DFT results

SnWS₃Se [#160]
functional: DFT (LDA)
remark: doubtful: it includes the strain energy of another functional's geometry
formation energy from the elements: -0.43 eV per atom

TlHCl2 [P21/m]
functional: BEEF-vdW
remark: doubtful: it relaxed to a cell whose proportions differ from the given one's by over 8%
formation energy from the elements: -0.87 eV per atom

Ru₂VO₆ [#65]
functional: DFT-PBEsol
formation energy from the elements: -1.55 eV per atom

SrNiZnSi [#160]
functional: RPA@r²SCAN
formation energy from the elements: -0.33 eV per atom

CuAu₂Sb [#47]
functional: DFT-HSE06
remark: doubtful: it includes the strain energy of another functional's geometry
formation energy from the elements: 0.16 eV per atom

RhAg₃Cu₄ [#25]
functional: PET-OMat-S (machine-learned potential)
formation energy from the elements: 0.12 eV per atom

Pt5CuP [P4/mmm]
functional: DFT-PBEsol
formation energy from the elements: -0.26 eV per atom

NbCu₂ [#71]
functional: DFT-r2SCAN
formation energy from the elements: 0.11 eV per atom